At the r2SCAN meta-GGA level, In-doped diamond (Fd-3m) with [In] = 2.8×10²¹ cm⁻³ (1.56 at.% on C sites) (periodic dopants in the neutral charge state, lattice vectors of the r2SCAN-relaxed undoped host, spin-orbit effects omitted) (remark: not checked against measurements; the valence band edge is ill-defined) shows a theoretical mean energy of the second-lowest majority-spin impurity band in the gap above the valence band edge of 0.67 eV, a theoretical bottom of the second-lowest majority-spin impurity band in the gap above the valence band edge of 0.49 eV, a theoretical upper band edge of the second-lowest majority-spin defect band in the gap, relative to the valence band top of 0.99 eV, an electron occupancy of the next-to-lowest majority-spin impurity band in the gap of 99 %, an In site projection of the second-lowest spin-majority in-gap defect band of 24 % and a projected weight on the indium dopant's neighbours of the second-lowest majority-spin impurity band in the band gap of 34 %.
At the HSE06 on r²SCAN geometries level, N-site-doped AlN (P63mc, [Se]/([Se]+[N]) = 2.78%, N_Se = 1.3×10²¹ cm⁻³) (periodic neutral dopants, r2SCAN lattice of the undoped material, dopant site symmetry m, SOC not included) (remark: not checked against measurements) shows a theoretical mean energy of the second-lowest majority-spin impurity band in the gap above the valence band edge of 4.07 eV, a theoretical bottom of the second-lowest majority-spin impurity band in the gap above the valence band edge of 3.92 eV, a theoretical upper band edge of the second-lowest majority-spin defect band in the gap, relative to the valence band top of 4.13 eV, an electron occupancy of the next-to-lowest majority-spin impurity band in the gap of 100 %, a Se site projection of the second-lowest spin-majority in-gap defect band of 0.0 % and a projected weight on the selenium dopant's neighbours of the second-lowest majority-spin impurity band in the band gap of 22 %.
At the TASK on r²SCAN geometries level, In2O3 (cubic, Ia-3) with a substitutional Mn content of 9.5×10²⁰/cm³ (3.12% of In lattice sites) (neutral dopants periodically arranged on sites of symmetry 2 with 6-fold oxygen coordination, undoped lattice constants from r2SCAN, SOC omitted) (remark: not checked against measurements; another form is close in energy, and other methods may prefer it) shows a theoretical mean energy of the second-lowest majority-spin impurity band in the gap above the valence band edge of 0.96 eV, a theoretical bottom of the second-lowest majority-spin impurity band in the gap above the valence band edge of 0.94 eV, a theoretical upper band edge of the second-lowest majority-spin defect band in the gap, relative to the valence band top of 0.97 eV, an electron occupancy of the next-to-lowest majority-spin impurity band in the gap of 100 %, a Mn site projection of the second-lowest spin-majority in-gap defect band of 46 % and a projected weight on the manganese dopant's neighbours of the second-lowest majority-spin impurity band in the band gap of 42 %.
At the HSE06 on r²SCAN geometries level, β-phase Ga2O3 (C2/m) at a doping level of 1.6×10²¹ cm⁻³ (Se substituting for 4.17% of the Ga atoms) (ordered neutral dopants, site CN = 4 (O neighbors), undoped-host lattice (r2SCAN), site sym. m, w/o SOC) (remark: not checked against measurements; another form is close in energy, and other methods may prefer it) shows a theoretical mean energy of the second-lowest majority-spin impurity band in the gap above the valence band edge of 1.90 eV, a theoretical bottom of the second-lowest majority-spin impurity band in the gap above the valence band edge of 1.86 eV, a theoretical upper band edge of the second-lowest majority-spin defect band in the gap, relative to the valence band top of 1.93 eV, an electron occupancy of the next-to-lowest majority-spin impurity band in the gap of 100 %, a Se site projection of the second-lowest spin-majority in-gap defect band of 47 % and a projected weight on the selenium dopant's neighbours of the second-lowest majority-spin impurity band in the band gap of 38 %.
According to LAK on r²SCAN geometries, orthorhombic Pmc2₁ MgZnO2 with W at 2.6×10²¹ cm⁻³ on 12.5% of Mg sites (ordered alloy, periodic dopants in charge state q = 0, undoped lattice parameters from r2SCAN, w/o SOC) (remark: not checked against measurements; the host is distorted throughout the cell) has a theoretical mean energy of the second-lowest majority-spin impurity band in the gap above the valence band edge of 2.32 eV, a theoretical bottom of the second-lowest majority-spin impurity band in the gap above the valence band edge of 2.19 eV, a theoretical upper band edge of the second-lowest majority-spin defect band in the gap, relative to the valence band top of 2.49 eV, an electron occupancy of the next-to-lowest majority-spin impurity band in the gap of 100 %, a W site projection of the second-lowest spin-majority in-gap defect band of 68 % and a projected weight on the tungsten dopant's neighbours of the second-lowest majority-spin impurity band in the band gap of 21 %.